DFT results

When brannerite-type V2MnO6 is calculated with r2SCAN+U, the formation energy is -2.33 eV per atom. As measured, V2MnO6 (C2/m) has a formation enthalpy of -477.9 kcal/mol (powder, 298.15 K, from the elements, solution calorimetry).
We ran r2SCAN on tetragonal Cu4TlS3 (P4/mmm, #123) and found that its formation energy is -0.30 eV per atom.